{"compound": "orthorhombic SrZnInGe2", "space_group": "Imm2", "method": "PET-OMAD-S (machine-learned potential)", "lowest zone-center optical phonon frequency (negative if imaginary) [1/cm]": 47.50}